Computed values

We ran r²SCAN on the bcc W(110) / δ-Ni2Si(010) junction (written bottom/top, 9:2 surface unit cells matched, mismatch strain up to 2.1%, each crystal twisted by 6° from the previous one (close-packed rows)) (remark: an idealized interface) and found that its net charge per unit area of the bottom W from Bader analysis is 2.6 e/nm² and its net Bader charge per area σ$_{Bader}$ of the upper Ni$_2$Si is -2.6 e/nm².
When a melt-quenched Ta$_3$SiN$_2$ interlayer about 10 Å thick between bcc W(110) electrodes (lowest total energy among 3 small samples, stack order bottom → top, close-packed rows aligned parallel) is calculated with r²SCAN (remark: a learned potential made the glass), the net charge per unit area of the bottom W from Bader analysis is 2.3 e/nm², the net Bader charge of the Ta$_3$SiN$_2$ normalised by interface area is -3.0 e/nm² and the net sheet charge density of the upper W (Bader partitioning) is 0.7 e/nm².
When a melt-quenched W$_5$Si$_3$ interlayer about 10 Å thick between bcc W(110) electrodes (lowest total energy among 3 small samples, stack order bottom → top, close-packed rows aligned parallel) is calculated with r²SCAN (remark: a learned potential made the glass; the film has at least partly crystallized), the net charge per unit area of the bottom W from Bader analysis is 0.7 e/nm², the net Bader charge of the W$_5$Si$_3$ normalised by interface area is -1.6 e/nm² and the net sheet charge density of the upper W (Bader partitioning) is 1.0 e/nm².
We ran r²SCAN on the bcc W(110) / L10 TiAl(101) junction (bottom layer first, 12 lower to 6 upper surface cells, strain at most 2.4%, close-packed rows parallel) (remark: an idealized interface) and found that its net charge per unit area of the bottom W from Bader analysis is -7.1 e/nm² and its net Bader charge per area σ$_{Bader}$ of the upper TiAl is 7.1 e/nm².
When the bcc W(110) / Ir2Si-terminated MnP-type IrSi(101) junction (listed from the bottom up, matched at 15:4 surface cells, strained by up to 2.4%, close-packed rows parallel) is calculated with r²SCAN (remark: an idealized interface; a lower structure may exist), the net charge per unit area of the bottom W from Bader analysis is 4.0 e/nm² and the net Bader charge per area σ$_{Bader}$ of the upper IrSi is -4.0 e/nm².
When a melt-quenched W$_2$N interlayer about 10 Å thick between bcc W(110) electrodes (lowest total energy among 3 small samples, stack order bottom → top, close-packed rows aligned parallel) is calculated with r²SCAN (remark: a learned potential made the glass; the film has reacted with the leads), the net charge per unit area of the bottom W from Bader analysis is 3.9 e/nm², the net Bader charge of the W$_2$N normalised by interface area is -8.0 e/nm² and the net sheet charge density of the upper W (Bader partitioning) is 4.2 e/nm².
We ran r²SCAN on the tungsten/molybdenum/tungsten junction (all body-centered cubic, (110) interfaces, 7 atomic layers of molybdenum) (lowest layer listed first, strain within 0.4%, close-packed rows parallel) (remark: an idealized interface) and found that its net charge per unit area of the bottom W from Bader analysis is -0.7 e/nm², its net charge per unit area of the Mo from Bader analysis is 1.4 e/nm² and its net sheet charge density of the upper W (Bader partitioning) is -0.7 e/nm².
We ran r²SCAN on the body-centred cubic W(110) contact with a 7-atomic-layer rocksalt-structure TaN(111) interlayer, N-terminated (films in order from the bottom, supercell of 6/5/6 surface cells, strained ≤ 1.3% to match, close-packed rows of each film at 19° then 19° to those of the film below) (remark: an idealized interface; a lower structure may exist) and found that its net charge per unit area of the bottom W from Bader analysis is 6.6 e/nm², its net Bader charge of the TaN normalised by interface area is -13.0 e/nm² and its net sheet charge density of the upper W (Bader partitioning) is 6.4 e/nm².